Computed values

[DFT (r2SCAN)] Ti3AgN (Pm-3m): Im ε_inter at ħω = 3 eV = 15, Im ε_inter at ħω = 5 eV = 4.8
[DFT (r2SCAN)] HfPdZn11 (C2/m): optical reflectivity R at 450 nm = 53 %, optical reflectivity R at 550 nm = 56 %, optical reflectivity R at 633 nm = 59 %, optical reflectivity R at 650 nm = 59 %
[DFT (r2SCAN)] tetragonal ordered Ta₀.₈₇₅Nb₀.₁₂₅ (I4/mmm): spectral extent of optical hyperbolicity = 0.00 eV, average interband ε₂ between 800 and 2500 nm = 7.8
[DFT (r2SCAN)] tetragonal LaMnP₂Rh (I-4m2): stiffness coefficient c11 = 189 GPa, stiffness coefficient c12 = 64.4 GPa, stiffness coefficient c13 = 81.7 GPa, stiffness coefficient c33 = 104 GPa, stiffness coefficient c44 = 39.3 GPa, stiffness coefficient c66 = 52.1 GPa
[r²SCAN+rVV10] cubic AsAuCaSr (F-43m): ΔE(VB1–VB2) = 1.18 eV
[r²SCAN+rVV10 shifted to the HSE06 gap] Cs3NaAg2P2 (Pm): refractive index extrapolated to infinite wavelength = 2.61, optical dielectric constant = 6.81, optical constant n at 589 nm = 3.34, Δn (long-wavelength limit) = 0.392, 589 nm birefringence = 0.974, optical absorption edge at 1 μm⁻¹ (direct transitions only) = 1.68 eV
[DFT (r2SCAN)] CaY2Mg5 (I4/mmm): density of states at the Fermi level = 0.68 per eV per atom
[DFT (r2SCAN)] tetragonal Co₂Fe (P4/mmm): plasma frequency ωp = 6.90 eV, rms electron group velocity at EF = 5.31 ×10⁵ m/s, ρ·λ = 7.75 ×10⁻¹⁶ Ω m², lowest Drude plasma frequency = 6.81 eV, max. plasma freq. = 7.07 eV, ρλ product along the best axis = 7.37 ×10⁻¹⁶ Ω m²
[r²SCAN+rVV10] monoclinic Br₆CaSn₂ (C2/m): Pugh's ratio B/G = 1.93, P-wave velocity VP = 2.71 km/s, sound velocity vT (shear mode) = 1.50 km/s, average sound velocity = 1.67 km/s, Debye temperature θD = 159 K, minimum lattice contribution to the thermal conductivity = 0.32 W m⁻¹ K⁻¹
[r²SCAN+rVV10] orthorhombic Ba₂MgSe₅Zr (Cmc2₁): bandgap pressure coefficient αP = -76.8 meV/GPa, calculated dE_g/d ln V = 3.14 eV, calculated rate of change of the minimum vertical gap with the natural logarithm of volume = 2.80 eV, bulk modulus (K) = 40.9 GPa
[DFT (r2SCAN)] VPd2 (Immm): d ln μ/d ln V of the magnetic moment μ = 2.45, bulk modulus (K) = 177 GPa
[DFT (r2SCAN)] tetragonal CuGaMnS₄ (P4₁22): stiffness coefficient c11 = 160 GPa, stiffness coefficient c12 = 45.5 GPa, stiffness coefficient c13 = 69.4 GPa, stiffness coefficient c33 = 136 GPa, stiffness coefficient c44 = 57.1 GPa, stiffness coefficient c66 = 33.7 GPa
[r²SCAN+rVV10] monoclinic Ag₂Ba₂Se₂Te (C2/m): stiffness coefficient c46 = 0.6 GPa
[DFT (r2SCAN)] orthorhombic AgAuBaZn₂ (Imm2): 5d-projected local density of states at the Fermi level per eV per barium atom = 0.75, 4d-projected local density of states at the Fermi level per eV per silver atom = 0.030, 5d-projected local density of states at the Fermi level per eV per gold atom = 0.047, 3d-projected local density of states at the Fermi level per eV per zinc atom = 0.005
[r²SCAN + spin-orbit coupling] tetragonal I₄RbSnTl (I4mm): spin-splitting energy ΔE (VB) = 7 meV, conduction band spin-splitting energy = 6 meV, SOC-induced spin-splitting parameter α (conduction band) = 0.54 eV Å
[r²SCAN+rVV10] Ba2InGeTe5 (Cmc21): atomic volume = 35.1 Å3/atom